DFT results

Formula & Space group & Theory & Remark & E$_{form}$ [eV/atom] \\
\hline
cubic MnTl$_{2}$O$_{4}$ & Fd$\bar{3}$m, no. 227 & PBE+U & - & -1.3 \\
1T-CrTe$_{2}$ & - & LDA & doubtful: it includes the strain energy of another functional's geometry & -0.1 \\
monoclinic Pt$_{2}$Bi$_{3}$P & P2$_{1}$, no. 4 & PBE & doubtful: it includes the strain energy of another functional's geometry & -0.2 \\
rhombohedral CoNi$_{3}$Al$_{4}$ & R3, no. 146 & MS2 & doubtful: it includes the strain energy of another functional's geometry & -0.5 \\
hexagonal ReC$_{2}$ & P6$_{3}$/mmc, no. 194 & PBEsol & - & 1.4 \\
tetragonal W$_{6}$RuPt & P4/mmm, no. 123 & PBE & doubtful: it includes the strain energy of another functional's geometry & 0.1 \\
orthorhombic BaCaAu$_{2}$Si$_{2}$ & Pmm2, no. 25 & PBE & - & -0.6 \\
monoclinic Bi$_{5}$SbSe$_{4}$Te$_{5}$ & Cm, no. 8 & PBE+D3(BJ) & - & -0.3 \\
hexagonal Al$_{3}$Sn & P6$_{3}$/mmc, no. 194 & PBE & doubtful: it includes the strain energy of another functional's geometry & 0.2 \\
tetragonal BaTe$_{3}$ & P$\bar{4}$2$_{1}$m, no. 113 & PET-OMat-S (machine-learned potential) & - & -0.9 \\
trigonal W$_{2}$SSe$_{3}$ & P$\bar{3}$m1, no. 164 & r2SCAN & doubtful: it includes the strain energy of another functional's geometry & -0.7 \\
trigonal Ta$_{2}$NbN$_{3}$ & P3, no. 143 & PBEsol & - & -1.4 \\
rhombohedral MoNbCN & R3m, no. 160 & r2SCAN & doubtful: it includes the strain energy of another functional's geometry & -0.6 \\
ZrHfSi2 & P21/m & WC & - & -1.0 \\
rhombohedral CoNi$_{3}$ & R$\bar{3}$m, no. 166 & LDA & - & 0.0 \\
rhombohedral CaTi$_{4}$S$_{8}$ & R$\bar{3}$m, no. 166 & optB88-vdW & doubtful: it includes the strain energy of another functional's geometry & -1.7 \\
orthorhombic CsFeSnO$_{4}$ & Imm2, no. 44 & PBE+U & - & -1.8 \\
orthorhombic ZrGa$_{2}$ & Fddd, no. 70 & PET-OMAD-S (machine-learned potential) & - & -0.4 \\
RuIrSi4 & R-3m & PBEsol & - & -0.4 \\
orthorhombic MnFePd$_{2}$ & Pmmm, no. 47 & PET-OMat-S (machine-learned potential) & - & -0.1 \\
tetragonal CoPtCuNi & P4mm, no. 99 & PBE & - & 0.0 \\
Ga4Se3S & Cm & rev-vdW-DF2 & - & -0.6 \\
orthorhombic InGa$_{3}$Sb$_{2}$As$_{2}$ & Amm2, no. 38 & r2SCAN & doubtful: it includes the strain energy of another functional's geometry & -0.3 \\
trigonal ZrSiC$_{2}$ & P3m1, no. 156 & PBEsol & - & 0.0 \\
trigonal HgZn$_{5}$S$_{5}$Te & P3m1, no. 156 & MACE-MPA-0 (machine-learned potential) & - & -0.6 \\
monoclinic Bi$_{6}$Se$_{2}$Te$_{7}$ & C2/m, no. 12 & rev-vdW-DF2 & - & -0.2 \\
rhombohedral ZrSi$_{3}$CGe$_{3}$ & R3m, no. 160 & PBE & - & 0.2 \\
orthorhombic ZrSnO$_{4}$ & Pnc2, no. 30 & r2SCAN & - & -2.8 \\
tetragonal Ru$_{2}$Ir$_{3}$Si$_{10}$ & I4/mmm, no. 139 & PET-OMat-S (machine-learned potential) & - & -0.4 \\
rhombohedral Nb$_{4}$VC$_{5}$ & R$\bar{3}$m, no. 166 & PET-OMAD-S (machine-learned potential) & - & -0.6 \\
cubic Ba$_{2}$HfTiO$_{6}$ & Fm$\bar{3}$m, no. 225 & TPSS & doubtful: it includes the strain energy of another functional's geometry & -3.3 \\
hexagonal Hf$_{4}$CdSnC$_{2}$ & P$\bar{6}$m2, no. 187 & PBE & - & -0.7 \\